Simulation summary

## Sn-doped monoclinic ZrO2 (P21/c) with 37.5% of cation sites substituted, fully relaxed, single Zr20Sn12O64 SQS
PBEsol results
remark: the monoclinic phase is strongly distorted
εr^S (static, mean): 21.1
lowest principal static dielectric constant at constant strain: 15.8
median principal value of the static relative permittivity tensor, constant strain: 20.8
largest principal static εr at constant strain: 26.6

## Gd-doped tetragonal (P42/nmc) ZrO2 with Gd on 6.25% of cation sites and compensating vacancies on 1.56% of O sites, fully relaxed, single Zr30Gd2O63 SQS
r²SCAN results
remark: the same calculation in r2SCAN+rVV10 missed its lab check
εr^S (static, mean): 47.8
lowest principal static dielectric constant at constant strain: 21.0
median principal value of the static relative permittivity tensor, constant strain: 59.7
largest principal static εr at constant strain: 62.7

## ZrO2:Sc,Ta (12.5 and 12.5 cat%, respectively) in the monoclinic P21/c phase, fully relaxed, single Zr24Sc4Ta4O64 SQS
r²SCAN results
εr^S (static, mean): 20.6
lowest principal static dielectric constant at constant strain: 16.7
median principal value of the static relative permittivity tensor, constant strain: 21.5
largest principal static εr at constant strain: 23.5

## polar orthorhombic ZrO2 (space group 29) with cation-site Gd at 6.25% and compensating O vacancies on 1.56% of the O sublattice, (001) film, biaxial strain ε = +3%, one quasi-random cation arrangement in a Zr30Gd2O63 cell
r²SCAN+rVV10 results
remark: not checked against measurements
εr^S (static, mean): 30.2
static dielectric constant perpendicular to the film plane at constant strain: 33.7
average ion-clamped dielectric constant ε∞: 4.96
long-axis (a) static dielectric constant, strain-clamped: 22.6
static dielectric constant along b at fixed strain: 34.4
εc at fixed strain (static, polar axis): 33.7

## polar orthorhombic ZrO2 (space group 29) with cation-site Mg at 6.25% and compensating O vacancies on 3.12% of the O sublattice, fully relaxed, single Zr30Mg2O62 SQS
r²SCAN+rVV10 results
remark: linear only in small fields
εr^S (static, mean): 28.6
long-axis (a) static dielectric constant, strain-clamped: 20.6
static dielectric constant along b at fixed strain: 26.4
εc at fixed strain (static, polar axis): 38.9

## monoclinic HfO2, space group P21/c, doped with lanthanum (12.5% of cation sites) and containing 3.12% compensating oxygen vacancies, in-plane cell vectors of the polar phase's (001) plane scaled by 0% biaxial strain, own orientation of lowest energy, one special quasi-random Hf28La4O62 cell
LDA results
remark: not checked against measurements
εr^S (static, mean): 18.3
out-of-plane static permittivity at fixed strain, long axis along the film normal and twofold axis in plane: 16.0
average ion-clamped dielectric constant ε∞: 4.94
lowest principal static dielectric constant at constant strain: 15.9
median principal value of the static relative permittivity tensor, constant strain: 19.0
largest principal static εr at constant strain: 19.9

## polar orthorhombic ZrO2 (space group 29) with cation-site Ba at 3.12% and compensating O vacancies on 1.56% of the O sublattice, (001) film, biaxial strain ε = 0%, one quasi-random cation arrangement in a Zr31BaO63 cell
r²SCAN+rVV10 results
remark: not checked against measurements
εr^S (static, mean): 25.3
static dielectric constant perpendicular to the film plane at constant strain: 27.7
average ion-clamped dielectric constant ε∞: 5.03
long-axis (a) static dielectric constant, strain-clamped: 21.9
static dielectric constant along b at fixed strain: 26.4
εc at fixed strain (static, polar axis): 27.7

## tetragonal (P42/nmc) ZrO2 with La on 12.5% of the cation sites, Si on 6.25% of the cation sites and compensating vacancies on 3.12% of the O sites, stress-free, one quasi-random Zr26La4Si2O62 cell
PBEsol results
remark: the same calculation in r2SCAN+rVV10 missed its lab check; the tetragonal cell is distorted, and is tetragonal only on average
εr^S (static, mean): 28.3
lowest principal static dielectric constant at constant strain: 26.4
median principal value of the static relative permittivity tensor, constant strain: 27.5
largest principal static εr at constant strain: 31.0

## Pca2₁ HfO2 with 6.25% Si on the cation sites, (111) film, biaxial strain ε = +1%, one quasi-random cation arrangement in a Hf30Si2O64 cell
PBEsol results
remark: not checked against measurements
εr^S (static, mean): 26.4
static dielectric constant perpendicular to the film plane at constant strain: 26.8
average ion-clamped dielectric constant ε∞: 5.03
long-axis (a) static dielectric constant, strain-clamped: 20.3
static dielectric constant along b at fixed strain: 30.2
εc at fixed strain (static, polar axis): 28.8

## monoclinic HfO2, space group P21/c, doped with aluminum (6.25% of cation sites) and containing 1.56% compensating oxygen vacancies, in-plane cell vectors of the polar phase's (001) plane scaled by +3% biaxial strain, own orientation of lowest energy, one special quasi-random Hf30Al2O63 cell
r²SCAN results
remark: not checked against measurements
εr^S (static, mean): 17.8
static permittivity normal to the film at fixed strain, with its long axis in the film's plane and its twofold axis in the film's plane: 19.4
average ion-clamped dielectric constant ε∞: 4.42
lowest principal static dielectric constant at constant strain: 15.3
median principal value of the static relative permittivity tensor, constant strain: 18.1
largest principal static εr at constant strain: 19.9

## Y-doped tetragonal (P42/nmc) Hf0.5Zr0.5O2 with Y on 12.5% of cation sites and compensating vacancies on 3.12% of O sites, in-plane cell vectors of the polar phase's (001) plane scaled by +2% biaxial strain, own orientation of lowest energy, one special quasi-random Hf14Zr14Y4O62 cell
PBEsol results
remark: the same calculation in r2SCAN+rVV10 missed its lab check; the tetragonal cell is distorted, and is tetragonal only on average
εr^S (static, mean): 31.7
static permittivity normal to the film at fixed strain, with its fourfold axis in the film's plane: 34.0
lowest principal static dielectric constant at constant strain: 24.9
median principal value of the static relative permittivity tensor, constant strain: 33.9
largest principal static εr at constant strain: 36.3

## ZrO2 in the tetragonal P42/nmc phase, in-plane lattice fixed to the polar phase's (101) plane at +3% biaxial strain, most stable orientation of this phase
PBEsol results
remark: the same calculation in r2SCAN+rVV10 missed its lab check; the tetragonal cell is distorted, and is tetragonal only on average
εr^S (static, mean): 29.4
static relative permittivity perpendicular to the film plane, strain held fixed, 4-fold axis inclined about 45° to the normal: 25.9
lowest principal static dielectric constant at constant strain: 20.3
median principal value of the static relative permittivity tensor, constant strain: 32.5
largest principal static εr at constant strain: 35.3

## yttrium and titanium co-doped monoclinic HfO2 (P21/c) on 12.5% and 6.25% of cation sites respectively, with 3.12% of O sites vacant for charge compensation, fully relaxed, single Hf26Y4Ti2O62 SQS
LDA results
εr^S (static, mean): 17.9
lowest principal static dielectric constant at constant strain: 14.7
median principal value of the static relative permittivity tensor, constant strain: 18.6
largest principal static εr at constant strain: 20.3

## anatase TiO2 supercell of 16 formula units with 2 Ti replaced by Ga and 1 O vacancy, energetically most favorable arrangement found, stress-free cell (P2/m), referred to ideal anatase axes with a ≤ b, mechanically clamped single-domain response at 0 K
PBEsol results
remark: the same calculation in r2SCAN+rVV10 missed its lab check
average static permittivity ⟨εs⟩: 40.3
a-axis static dielectric constant: 41.1
b-axis static k value: 55.9
total (ionic + electronic) dielectric constant in the c direction: 23.7

## zirconium-alloyed rutile TiO2 containing 1 Zr in place of Ti per 8 formula units, single-domain C2/m phase at 0 K, (001) thin film with -2% in-plane biaxial strain, axes as in undistorted rutile, a ≤ b, strain held fixed
r²SCAN+rVV10 with PBEsol's Born charges and ε∞ results
remark: this method missed its lab check; functionals disagree on whether it's polar; undoped rutile TiO2 comes out much too soft
average static permittivity ⟨εs⟩: 222
static dielectric constant εs normal to the film plane: 305
a-axis static dielectric constant: 181
b-axis static k value: 181
total (ionic + electronic) dielectric constant in the c direction: 305

## rutile TiO2, (100) film at -0.5% biaxial strain, space group Pnnm, the ideal rutile cell's axes, single domain at 0 K and fixed strain
PBEsol results
remark: the same calculation in r2SCAN+rVV10 missed its lab check; its symmetry isn't settled; undoped rutile TiO2 comes out much too soft
average static permittivity ⟨εs⟩: 500
static dielectric constant εs normal to the film plane: 405
a-axis static dielectric constant: 405
b-axis static k value: 315
total (ionic + electronic) dielectric constant in the c direction: 780

## silicon-alloyed rutile TiO2 containing 4 Si in place of Ti per 8 formula units, T = 0 K, constant strain, monodomain, one unstressed quasi-random cell of Cm symmetry, axes as in the ideal rutile cell with a ≤ b
PBEsol results
remark: the same calculation in r2SCAN+rVV10 missed its lab check; the cell is polar, so this may be a frozen ferroelectric's response; undoped rutile TiO2 comes out much too soft
average static permittivity ⟨εs⟩: 35.2
a-axis static dielectric constant: 36.4
b-axis static k value: 36.4
total (ionic + electronic) dielectric constant in the c direction: 32.6

## anatase-type TiO2 with Ti-site co-doping by 1 Y and 1 V per 8 formula units, lowest arrangement found, stress-free, space group Cmm2, the ideal anatase cell's axes a ≤ b, single domain at 0 K and fixed strain
LDA results
remark: the same calculation in r2SCAN+rVV10 missed its lab check; functionals disagree over twofold along one direction; functionals give different space groups; the cell is polar, so this may be a frozen ferroelectric's response
average static permittivity ⟨εs⟩: 56.2
a-axis static dielectric constant: 102
b-axis static k value: 45.9
total (ionic + electronic) dielectric constant in the c direction: 20.9

## P42/nmc Sr:HfO2 (6.25% Sr on the cation sublattice, 3.12% compensating V_O on the O sublattice, dopants filling adjacent (010) cation planes in sequence, indexed in the polar-phase cell), Hf30Sr2O62 cell at its equilibrium lattice parameters
PBEsol results
remark: the same calculation in r2SCAN+rVV10 missed its lab check; the tetragonal cell is distorted, and is tetragonal only on average
εr^S (static, mean): 31.4
lowest principal static dielectric constant at constant strain: 25.7
median principal value of the static relative permittivity tensor, constant strain: 27.7
largest principal static εr at constant strain: 41.0

## charge-compensated Y/Sc co-doped polar orthorhombic HfO2 (Pca2_1) with Y on 6.25% and Sc on 6.25% of cation sites and vacancies on 3.12% of O sites, fully relaxed, single Hf28Y2Sc2O62 SQS
r²SCAN+rVV10 results
εr^S (static, mean): 21.0
long-axis (a) static dielectric constant, strain-clamped: 18.8
static dielectric constant along b at fixed strain: 21.5
εc at fixed strain (static, polar axis): 22.8

## HfO2:Gd,Nb (12.5 and 12.5 cat%, respectively) in the monoclinic P21/c phase, fully relaxed, single Hf24Gd4Nb4O64 SQS
r²SCAN+rVV10 results
εr^S (static, mean): 19.6
lowest principal static dielectric constant at constant strain: 15.6
median principal value of the static relative permittivity tensor, constant strain: 20.5
largest principal static εr at constant strain: 22.6

## ZrO2:Al,Ta (6.25 and 6.25 cat%, respectively) in the monoclinic P21/c phase, in-plane cell vectors of the polar phase's (001) plane scaled by 0% biaxial strain, own orientation of lowest energy, one special quasi-random Zr28Al2Ta2O64 cell
r²SCAN results
remark: not checked against measurements
εr^S (static, mean): 20.9
out-of-plane static permittivity at fixed strain, long axis along the film normal and twofold axis in plane: 17.2
average ion-clamped dielectric constant ε∞: 4.86
lowest principal static dielectric constant at constant strain: 17.0
median principal value of the static relative permittivity tensor, constant strain: 22.5
largest principal static εr at constant strain: 23.1

## rutile TiO2, (100) film strained 25% of the way to the lattice of RhO2, space group Pnnm, the ideal rutile cell's axes, single domain at 0 K and fixed strain
r²SCAN+rVV10 with PBEsol's Born charges and ε∞ results
remark: this method missed its lab check; functionals disagree on whether it's polar; undoped rutile TiO2 comes out much too soft
average static permittivity ⟨εs⟩: 580
static dielectric constant εs normal to the film plane: 372
a-axis static dielectric constant: 372
b-axis static k value: 348
total (ionic + electronic) dielectric constant in the c direction: 1020

## Pca2₁ HfO2 with 12.5% Sn on the cation sites, fully relaxed, single Hf28Sn4O64 SQS
LDA results
εr^S (static, mean): 20.9
long-axis (a) static dielectric constant, strain-clamped: 18.5
static dielectric constant along b at fixed strain: 22.7
εc at fixed strain (static, polar axis): 21.5